DFT results

orthorhombic Nb1 O8 Ti2 V1 (space group Cmm2, No. 35) | PBEsol | Nb–neighbour distance averaged over the 6 closest atoms 1.984 angstrom